Relaxed structures from a DFT study of Ge at the coincidence interface of Ru(0001) with Si-terminated 3C-SiC(111)

They can include metastable forms and reference structures, such as a clean host or a free molecule. Learned potentials proposed many of the starting structures, and made any amorphous part.

A slab (C36GeRu84Si36, net moment 4.7 μB), relaxed in r2SCAN with the first 30 atoms held:
157
Lattice="8.1126 4.6838 0 -8.1126 4.6838 0 0 0 35.72" pbc="T T F"
Si 0.049 0.054 14.022
Si -2.673 1.611 14.022
Si 2.736 1.611 14.022
Si -5.365 3.158 14.022
Si 0.044 3.159 14.022
Si 5.453 3.158 14.022
Si -2.655 4.737 14.022
Si 2.754 4.737 14.022
Si 0.032 6.295 14.022
C 0.943 1.608 14.496
C -1.761 6.291 14.496
C 3.647 6.291 14.496
C -1.761 3.169 14.671
C 3.648 3.169 14.671
C -4.466 4.73 14.707
C 0.943 4.73 14.707
C 6.351 4.73 14.707
C 0.943 7.853 14.671
Ru -1.768 1.61 16.535
Ru -5.817 3.943 16.535
Ru -0.408 3.943 16.535
Ru 5 3.943 16.535
Ru -3.108 3.953 16.535
Ru 2.301 3.953 16.535
Ru -4.472 6.295 16.535
Ru 0.937 6.294 16.535
Ru -0.404 8.637 16.535
Ru 0.943 1.608 16.589
Ru -1.761 6.291 16.589
Ru 3.647 6.291 16.589
Ge -0.859 4.729 4.634
Si 0.035 0.045 6.46
Si 2.75 1.613 6.461
Si -5.364 3.164 6.461
Si 0.001 3.24 6.462
Si -2.581 4.729 6.462
Si 0.002 6.22 6.462
Si -2.653 1.621 6.557
Si 5.458 3.156 6.557
Si 2.729 4.729 6.558
C 0.929 1.633 7.014
C -4.435 4.73 7.02
C 0.929 7.826 7.019
C 3.646 3.165 7.091
C 6.356 4.73 7.092
C 3.646 6.294 7.085
C -1.768 3.156 7.164
C 0.959 4.73 7.165
C -1.768 6.304 7.159
Si 0.938 1.617 8.953
Si -1.764 3.164 9.03
Si 3.645 3.164 9.004
Si -4.453 4.73 8.959
Si 0.949 4.73 9.032
Si 6.357 4.73 9.005
Si -1.763 6.296 9.024
Si 3.645 6.296 8.998
Si 0.938 7.842 8.958
C -0.848 1.605 9.61
C -3.572 3.169 9.61
C 1.843 3.157 9.61
C -6.27 4.733 9.553
C -0.862 4.733 9.629
C 4.547 4.733 9.603
C -3.566 6.287 9.61
C 1.848 6.3 9.61
C -0.854 7.852 9.61
Si -0.85 1.606 11.508
Si -3.57 3.169 11.507
Si 1.842 3.16 11.508
Si -6.27 4.733 11.482
Si -0.862 4.733 11.518
Si 4.547 4.733 11.506
Si -3.565 6.288 11.507
Si 1.848 6.298 11.508
Si -0.855 7.852 11.507
C 0.037 0.034 12.112
C -2.646 1.606 12.111
C 2.759 1.601 12.112
C -5.375 3.188 12.112
C 0.037 3.182 12.119
C 5.445 3.182 12.111
C -2.674 4.717 12.119
C 2.735 4.718 12.111
C 0.059 6.291 12.119
Ru -3.103 2.396 18.617
Ru -0.419 2.393 18.618
Ru 2.305 2.396 18.617
Ru -7.166 4.719 18.618
Ru -4.464 4.732 18.62
Ru -1.758 4.719 18.618
Ru 0.944 4.731 18.62
Ru 3.651 4.719 18.618
Ru 6.352 4.731 18.62
Ru -3.123 7.077 18.617
Ru -0.399 7.08 18.617
Ru 2.285 7.077 18.617
Ru -1.759 1.609 20.745
Ru -5.817 3.95 20.746
Ru -3.112 3.95 20.745
Ru -0.408 3.95 20.746
Ru 2.297 3.95 20.745
Ru 5 3.95 20.746
Ru -4.463 6.293 20.745
Ru 0.946 6.293 20.745
Ru -0.407 8.634 20.745
Ru 0.944 1.609 20.759
Ru -1.76 6.292 20.759
Ru 3.648 6.292 20.759
Ru -3.108 2.391 22.89
Ru -0.41 2.391 22.89
Ru 2.3 2.391 22.89
Ru -7.168 4.728 22.89
Ru -4.463 4.732 22.895
Ru -1.76 4.728 22.89
Ru 0.945 4.731 22.895
Ru 3.649 4.728 22.89
Ru 6.353 4.731 22.895
Ru -3.114 7.075 22.89
Ru -0.404 7.075 22.89
Ru 2.294 7.075 22.89
Ru -1.758 1.611 25.027
Ru 0.946 1.61 25.026
Ru -5.814 3.951 25.027
Ru -3.109 3.951 25.027
Ru -0.406 3.951 25.027
Ru 2.299 3.952 25.027
Ru 5.002 3.951 25.027
Ru -4.462 6.295 25.027
Ru -1.758 6.293 25.026
Ru 0.946 6.295 25.027
Ru 3.65 6.293 25.026
Ru -0.405 8.635 25.027
Ru -3.108 2.391 27.163
Ru -0.403 2.392 27.163
Ru 2.301 2.392 27.163
Ru -7.164 4.734 27.163
Ru -4.459 4.734 27.165
Ru -1.756 4.734 27.163
Ru 0.949 4.734 27.165
Ru 3.653 4.734 27.163
Ru 6.358 4.734 27.165
Ru -3.107 7.076 27.163
Ru -0.404 7.075 27.163
Ru 2.301 7.076 27.163
Ru -1.755 1.612 29.208
Ru 0.949 1.612 29.211
Ru -5.812 3.953 29.208
Ru -3.106 3.952 29.208
Ru -0.404 3.954 29.208
Ru 2.302 3.953 29.208
Ru 5.005 3.953 29.208
Ru -4.459 6.296 29.208
Ru -1.755 6.295 29.211
Ru 0.95 6.296 29.208
Ru 3.653 6.295 29.211
Ru -0.402 8.636 29.208

A slab (C36GeRu83Si36, net moment 8.7 μB), relaxed in r2SCAN with the first 30 atoms held:
156
Lattice="8.1126 4.6838 0 -8.1126 4.6838 0 0 0 35.72" pbc="T T F"
Si 0.049 0.054 14.022
Si -2.673 1.611 14.022
Si 2.736 1.611 14.022
Si -5.365 3.158 14.022
Si 0.044 3.159 14.022
Si 5.453 3.158 14.022
Si -2.655 4.737 14.022
Si 2.754 4.737 14.022
Si 0.032 6.295 14.022
C 0.943 1.608 14.496
C -1.761 6.291 14.496
C 3.647 6.291 14.496
C -1.761 3.169 14.671
C 3.648 3.169 14.671
C -4.466 4.73 14.707
C 0.943 4.73 14.707
C 6.351 4.73 14.707
C 0.943 7.853 14.671
Ru -1.768 1.61 16.535
Ru -5.817 3.943 16.535
Ru -0.408 3.943 16.535
Ru 5 3.943 16.535
Ru -3.108 3.953 16.535
Ru 2.301 3.953 16.535
Ru -4.472 6.295 16.535
Ru 0.937 6.294 16.535
Ru -0.404 8.637 16.535
Ru 0.943 1.608 16.589
Ru -1.761 6.291 16.589
Ru 3.647 6.291 16.589
Si 0.041 0.045 6.496
Si -2.661 1.608 6.496
Si 2.747 1.608 6.496
Si -5.367 3.17 6.496
Si 0.041 3.17 6.496
Si 5.45 3.17 6.496
Si -2.663 4.729 6.496
Si 2.745 4.729 6.496
Si 0.043 6.291 6.496
C 0.943 1.608 7.087
C -1.761 3.169 7.092
C 3.647 3.169 7.092
C -4.465 4.73 7.093
C 0.943 4.73 7.093
C 6.352 4.73 7.093
C -1.761 6.292 7.087
C 3.647 6.291 7.087
C 0.943 7.853 7.092
Si 0.943 1.608 8.992
Si -1.761 3.169 8.998
Si 3.647 3.169 8.998
Si -4.465 4.73 8.999
Si 0.943 4.73 8.999
Si 6.352 4.73 8.999
Si -1.761 6.292 8.992
Si 3.647 6.291 8.992
Si 0.943 7.853 8.998
C -0.856 1.608 9.606
C -3.565 3.165 9.605
C 1.843 3.165 9.605
C -6.271 4.734 9.606
C -0.862 4.733 9.606
C 4.546 4.733 9.606
C -3.56 6.292 9.606
C 1.849 6.292 9.606
C -0.861 7.849 9.606
Si -0.856 1.608 11.505
Si -3.565 3.166 11.505
Si 1.843 3.166 11.505
Si -6.27 4.733 11.506
Si -0.862 4.733 11.506
Si 4.547 4.733 11.506
Si -3.56 6.292 11.506
Si 1.848 6.292 11.506
Si -0.861 7.85 11.506
C 0.032 0.034 12.114
C -2.647 1.605 12.114
C 2.761 1.606 12.114
C -5.373 3.184 12.114
C 0.036 3.183 12.114
C 5.444 3.183 12.114
C -2.672 4.718 12.114
C 2.736 4.718 12.114
C 0.057 6.289 12.114
Ru -3.104 2.395 18.618
Ru -0.419 2.392 18.614
Ru 2.304 2.395 18.613
Ru -7.167 4.72 18.614
Ru -4.466 4.731 18.62
Ru -1.759 4.719 18.619
Ru 0.943 4.73 18.621
Ru 3.65 4.719 18.619
Ru 6.352 4.731 18.62
Ru -3.124 7.076 18.619
Ru -0.4 7.08 18.618
Ru 2.285 7.076 18.618
Ru -1.759 1.606 20.742
Ru -0.409 3.949 20.743
Ru 2.293 3.949 20.742
Ru 4.999 3.95 20.747
Ru -5.818 3.95 20.743
Ru -3.114 3.95 20.745
Ru -4.466 6.29 20.743
Ru 0.944 6.29 20.746
Ru -0.41 8.635 20.742
Ru 0.943 1.608 20.773
Ru -1.761 6.291 20.757
Ru 3.647 6.292 20.757
Ru -3.113 2.389 22.887
Ru -0.412 2.39 22.888
Ru 2.297 2.389 22.887
Ru -7.17 4.727 22.888
Ru -4.466 4.729 22.907
Ru -1.762 4.728 22.887
Ru 0.942 4.73 22.907
Ru 3.646 4.728 22.887
Ru 6.35 4.729 22.906
Ru -3.115 7.073 22.887
Ru -0.408 7.072 22.887
Ru 2.292 7.073 22.887
Ru -1.765 1.607 25.021
Ru 0.943 1.607 25.033
Ru -5.817 3.947 25.02
Ru -3.115 3.949 25.036
Ru 5 3.95 25.036
Ru -0.411 3.951 25.02
Ru 2.296 3.951 25.02
Ru -4.464 6.291 25.02
Ru -1.762 6.291 25.023
Ru 0.942 6.29 25.036
Ru 3.647 6.291 25.023
Ru -0.412 8.63 25.021
Ru -0.407 2.388 27.126
Ru 2.294 2.387 27.125
Ru -7.169 4.732 27.126
Ru -3.113 2.385 27.166
Ru -4.468 4.733 27.166
Ru -1.758 4.731 27.166
Ru 0.944 4.727 27.166
Ru 3.645 4.732 27.167
Ru 6.356 4.733 27.167
Ru -3.113 7.07 27.167
Ru -0.411 7.074 27.166
Ru 2.297 7.075 27.166
Ru -1.795 1.617 29.222
Ru -5.811 3.919 29.222
Ru -3.118 3.951 29.215
Ru -0.432 3.971 29.222
Ru 2.318 3.972 29.222
Ru 5.004 3.952 29.215
Ru -4.433 6.3 29.222
Ru -1.762 6.291 29.207
Ru 0.943 6.286 29.215
Ru 3.647 6.291 29.208
Ru -0.418 8.599 29.222
Ge 0.942 1.607 29.361
